First-principles data

formula  symmetry  theory  remark  magnetic moment [μ_B/atom]
Pb5Zr2Ti3O15  Cmm2  HSE06  -  0.00
A-site-ordered perovskite Cr4Cu3LaO12  -  r2SCAN+U  -  0.00
CaFe2O4-type Er2BaO4  -  HSE06  4f moments left out  0.00
LiTiO2  I41/amd  r²SCAN  -  0.00
Sn6HgLu3  Cmmm  r2SCAN+rVV10  -  0.00
Hg3MgS4  I-42m  HSE06  -  0.00
LiRbTe  P4/nmm  r²SCAN  -  0.00
GaZn3  Pm-3m  r²SCAN  -  0.00
orthorhombic TiLa2O5  -  HSEsol  -  0.00
Ca3V10O25  P1  r2SCAN+U  the magnetic order is undecided  0.16
CoNi4Li3O8  C2/m  r²SCAN  the magnetic order is undecided  0.12
TaZr8Si7O32  I-4  PBE0  the magnetic order is undecided  0.02
Nb3K2F9  P-1  r²SCAN  -  0.00
monoclinic Cu2GeS3  -  r²SCAN  -  0.00
RbTl3I6O18  P-1  r²SCAN  -  0.00
Ga2SrTe2Se2  Fddd  HSE06  -  0.00
SnRh31  Pm-3m  r²SCAN  -  0.00
CrPd16Si15  Cm  r²SCAN  -  0.00
InTeO3F  P21/m  r²SCAN  -  0.00
SnNi8Zn7O16  R-3m  r2SCAN+U  -  0.00
TbTeI  Pmmn  rev-vdW-DF2  4f moments left out  0.00
Bi4Ge5IrO18  Pm  r²SCAN  -  0.11
Cu15CdGa4  P4/mmm  r²SCAN  -  0.00
HoNiAl4  Cmcm  r²SCAN  4f moments left out  0.00